Simulation summary

4H-silicon carbide in #186, C self-interstitial paired with an O interstitial, 4H polytype, charge +1, Cs symmetry, local vibrational mode: the 2nd highest of 4, shared by the defect's C and O
functional: PBEsol at r2SCAN's lattice
ν_harm: 1076 cm-1

bare anatase TiO2(101), ordered monolayer of the amine C6H7N (R-NH2 → RNH2*, R = phenyl)
functional: rev-vdW-DF2
remark: this kind of calculation missed its lab check
grafting density σ with minimum energy per molecule (σ = 2.58, 3.45 or 5.17): 2.58 molecules/nm²

bare TiN(100) versus amorphous Si3N4 with 4.3 NH2 and 4.3 NH per nm², initial uptake of bis(cyclopentadienyl)ruthenium after the inhibitor trimethoxy(propyl)silane (100 Pa; a layer with a one-molecule gap in each cell wherever it stays), precursor at 10 Pa
functional: transition-state theory on r2SCAN+rVV10 (no better than guessing on published processes)
remark: this method missed its lab check on sticking probabilities; first steps on ideal surfaces, not a film's selectivity; one patch of a glass that a learned potential made; the slab has a lower form; this approach missed its lab check on selectivity
decades of uptake selectivity, TiN(100) over Si₃N₄, at 150 °C: 24.5

Cd_In in free-standing monolayer InSe
functional: hybrid DFT (HSE06)
remark: such values missed their lab check
(+/0) thermodynamic transition level above the valence band edge: 0.67 eV
donor ionization energy (+/0): 1.60 eV
Fermi-level position of the +1/0 charge-state transition, with the vacuum level as zero: -5.77 eV
acceptor ionization energy (0/-): 1.00 eV
(0/-) thermodynamic transition level below the conduction band edge: 1.27 eV
Fermi-level position of the 0/-1 charge-state transition, with the vacuum level as zero: -5.44 eV

single gas-phase pair of neutral Rb and Mo atoms, lowest-energy state found, classical scattering from the repulsive branch, as a function of c.m. collision energy
functional: scalar-relativistic PBE0
remark: not checked against measurements
cross section for momentum transfer at an energy of 100 eV: 4.89 Å²
cross section for momentum transfer at an energy of 300 eV: 3.07 Å²
cross section for momentum transfer at an energy of 1000 eV: 1.64 Å²
cross section for momentum transfer at an energy of 3000 eV: 0.854 Å²

HfCp adsorbed on Si-terminated HfSi(210) (axes b < c < a)
functional: rev-vdW-DF2
remark: this method missed its lab check
formation energy with Hf(s), CH₄(g) and H₂(g) as reference states: 4.38 eV

W(110) (clean surface), trimethylaluminium adsorbed on a full inhibitor layer of butanethiol (bound by BuSH → C4H9* + S* + ½ H2; 2.7 per nm²), less one molecule per cell,, 1.48 nm² supercell
functional: transition-state theory on r2SCAN+rVV10
remark: not checked against measurements; with estimated vibrations
Arrhenius activation energy Ea,des for desorption of the intact molecule, T = 250 °C: 1.91 eV
base-10 logarithm of the Arrhenius A factor for non-dissociative desorption in s⁻¹ at 250 °C: 19.3
log10 k_des (k_des in s⁻¹) for desorption of the intact molecule at 150 °C: -3.5
log10 k_des (k_des in s⁻¹) for desorption of the intact molecule at 250 °C: 0.9
log10 k_des (k_des in s⁻¹) for desorption of the intact molecule at 350 °C: 3.8

a-HfO₂ slab with 6.7 surface OH per nm², MoO2Cl2 adsorbed on a full inhibitor layer of butylphosphonic acid (bound by BuPO3H2 + OH* → PC4H10O3* + H2O; 3.3 per nm²), 1.19 nm² supercell
functional: ωB97M-V//r2SCAN+rVV10
remark: not checked against measurements; includes a rearrangement of the surface; one patch of a glass that a learned potential made; the reference layer relaxed to a lower form
molecular E_ads, negative for exothermic adsorption: -0.84 eV